First-principles data

formula  symmetry  method  magnetization M [μ_B/atom]  expt.
Li2AuAlAs2  Pna21  HSE06  0.0  -
Cu4Mo5O17  P-1  r2SCAN  0.0  -
In3Ga4AlSe12S8  P2  r²SCAN+rVV10  0.0  -
stannite-type Ag2ZnSnS4  -  r2SCAN  0.0  -
MgTe  P-6m2  r2SCAN  0.0  -
Li5BaYCdBiSb3  P3m1  r2SCAN  0.0  -
La8Mg2P3S6  R-3m  PBEsol  0.0  -
Rb2BaPb2UO9  P-3m1  HSE06  0.0  -
Ti4Ge2N7  R3m  r2SCAN  0.0  -
MnOsAl3  P4/mmm  r2SCAN  0.6  -
WC  Fm-3m  r2SCAN  0.0  -
Mn2Sn  P31m  r2SCAN  0.0  Mn2Sn (P63/mmc): saturation moment per atom = 0.9 μB
Ra4Ba4PtHf7O24  P3m1  r²SCAN+rVV10  0.0  -
ZrSe2  Fd-3m  r²SCAN+rVV10  0.0  -
BeGa2GeN4  Pmn21  r2SCAN  0.0  -
Hg2Cd2ZnTe5  I-4m2  r²SCAN+rVV10  0.0  -
NaFeS2  Pna21  r2SCAN  0.0  -
Tl6Ti2O6S  Pmmn  r²SCAN+rVV10  0.0  -
ordered Hg0.5Cd0.5Se  P-4m2  r²SCAN+rVV10  0.0  -
LaPt2O4  P42/mmc  r2SCAN  0.0  -
Mn5Fe3Si16  Cm  r2SCAN  0.0  -
Y3InN4  I4/mmm  r2SCAN  0.0  -
VMoO5F  Pc  r²SCAN+U  0.0  -
ZnBe4Te5  I-4m2  HSE06  0.0  -